When a free-standing (011) film of 4 cation layers cut from polar orthorhombic (Pca21) HfO2 (polar axis c, with 3 H2O taken up on each face and 1 × (H⁺ taken off on the positive face and H⁺ added on the negative face) per 37 Å² cell) is calculated with r2SCAN+rVV10 (remark: not checked against measurements; some molecules are loosely bound and turn easily; sensitive to the arrangement of H; the k-mesh can miss a band edge), the electron affinity of the P+ face measured from the bulk EC is 1.61 eV and the electron affinity χ of the negatively poled surface, referenced to the bulk conduction band minimum is 1.74 eV.
We ran ωB97M-V/SMD//B3LYP-D4 on aqueous-phase scission of the germanium–oxygen bond in Ge(OH)3-OGeH3 (a molecular model for GeO2) by HF (3 added explicit waters, c(etchant) = 1 mol/L, along the associative path) (remark: this method missed its lab check) and found that its electronic part (gas phase) of the Gibbs activation barrier at 25 °C is -33.2 kJ mol⁻¹, its continuum solvation correction ΔΔG_solv to the free-energy barrier at 25 °C is 7.6 kJ mol⁻¹, its contribution of the zero-point energy change to the free energy of activation at 25 °C is 10.0 kJ mol⁻¹, its finite-temperature enthalpy correction to the Gibbs free energy barrier (without ZPVE) at 25 °C is -4.2 kJ mol⁻¹ and its -TΔS term in the Gibbs free energy barrier at 25 °C is 63.0 kJ mol⁻¹.
When the reaction Al(CH3)3(g) → Al(CH3)2* + CH3* (dissociative adsorption) at the two atoms of one dimer (bare As and bare As) on adsorbate-free c(4×4)β GaAs(001) (at the center dimer of a dimer block, 1.28 nm² supercell) is calculated with rev-vdW-DF2//r2SCAN+rVV10 (remark: r2SCAN+rVV10 missed its lab check on barriers), the activation energy from the adsorbed state is 1.45 eV, the apparent activation energy (TS relative to the separated reactants) is 0.88 eV, the barrier for the reverse reaction is 1.71 eV and the overall energy barrier (largest rise from any state to a later one) is 1.45 eV.
We ran PBE0-D3(BJ)//ωB97X-D3(BJ) on the gas-phase dissociation TaCl5(NMe3) → TaCl5 + NMe3 (remark: not checked against measurements) and found that its energy required to break the bond at T = 0 K is 1.02 eV.
We ran r2SCAN on the I2 stacking fault on (0001) in a random wurtzite Ga0.917In0.083N alloy (no solute enrichment or depletion) and found that its dilation normal to the fault plane is 0.012 Å.
We ran r2SCAN-D4//PBE0-D3(BJ) on the gas-phase reaction Mn(EtCp)2 + HF → Mn(EtCp)F + EtCpH (remark: not checked against measurements; the functionals disagree widely; a ground state's spin is unsure) and found that its reaction enthalpy ΔHr at T = 298 K is 5.5 kJ mol⁻¹.
When an In atom (neighbours O at 2.09, 2.15, 2.16 and 2.16 Å; nearest metal Zn at 2.91 Å; 1.85 Å from the defect) with the most spin in its sphere at an O vacancy (charge +1; the missing O was bonded to 3 In and 1 Zn; nearest metals In at 1.9 Å, Zn at 2.2 Å, In at 2.5 Å, In at 2.8 Å and In at 2.9 Å) in reduced-density amorphous InGaZnO4 (ρ = 5.53 g cm⁻³) is calculated with HSE06 on r2SCAN geometries (remark: a learned potential made the glass; this form is never the stable one in HSE06), the s-orbital spin population in the atom's PAW sphere is 0.094 electrons, the spin-up minus spin-down p occupancy of the atom's PAW sphere is 0.061 electrons and the d contribution to the atomic spin moment inside the PAW sphere is 0.015 electrons.
We ran PBEsol on monoclinic P21/c Hf0.5Zr0.5O2 co-doped with Y (6.25%) and Ta (6.25%) on the cation sublattice (zero external stress, random alloy modelled by one Hf14Zr14Y2Ta2O64 SQS) and found that its tr(ε^S)/3 (static, relative) is 19.9, its lowest principal low-frequency permittivity at constant strain, electronic plus ionic is 16.2, its intermediate principal component of the static permittivity tensor (clamped) is 20.7 and its highest principal static relative permittivity at constant strain is 22.7.
We ran HSE06 on substitutional I on the Se site in freestanding InSe monolayer (remark: a carrier spreads over the cell; such sites, shapes and spins missed their lab check) and found that its total magnetic moment (spin only) in charge state 0 is 1 Bohr magnetons, its distance from I to the nearest In atom, charge state q = 0 is 2.99 Å and its q_Bader(I), charge state 0 is -0.45 e.
We ran harmonic transition-state theory on rev-vdW-DF2 on the reaction Al(Me-amd)* → Al* + Me-amd* on Ir(111) (Me-amd: N,N'-dimethylacetamidinate) (remark: this method missed its lab check on barriers) and found that its log₁₀ of the forward rate constant kf (s⁻¹) at 200 °C is 2.0, its log₁₀ of the forward rate constant kf (s⁻¹) at 300 °C is 3.3, its log₁₀ of the forward rate constant kf (s⁻¹) at 400 °C is 4.3 and its log10 of the backward rate constant in site⁻¹ s⁻¹ at 300 °C and unit coverages is 9.3.
When the reaction Mo((CH3)3CN)2(CH3NCH2)(N(CH3)2)* → Mo((CH3)3CN)2(N(CH3)2)* + CH3NCH2* on Mo/N-terminated β-Mo2N(001) is calculated with harmonic transition-state theory on r2SCAN+rVV10//rev-vdW-DF2 (remark: the same calculation in rev-vdW-DF2 missed its lab check on barriers; the program warned about an electronic state; no saddle, and the path may rise further), the log₁₀ of the forward rate constant kf (s⁻¹) at 200 °C is 11.1, the log₁₀ of the forward rate constant kf (s⁻¹) at 300 °C is 11.4, the log₁₀ of the forward rate constant kf (s⁻¹) at 400 °C is 11.6 and the log10 of the backward rate constant in site⁻¹ s⁻¹ at 300 °C and unit coverages is 4.6.
When an O atom (bonded to 3 Ga; to 3 Ga and 1 Zn without the defect; 3.31 Å from the defect) at an O vacancy (charge 0; the missing O was bonded to 1 Ga and 2 Zn; nearest metals Zn at 1.3 Å, Ga at 1.8 Å, Zn at 2.8 Å, Ga at 3.0 Å and Zn at 3.1 Å) in amorphous ternary oxide containing gallium and zinc in a mole ratio of 2 to 1 is calculated with r2SCAN (remark: not checked against measurements; a learned potential made the glass; includes a lasting rearrangement of the glass; with the core hole its sign may differ), the initial-state O 1s binding energy relative to the average for oxygen in the defect-free film is -0.88 eV and the ΔEB(O 1s, initial state) with respect to the same site in the defect-free cell is -0.39 eV.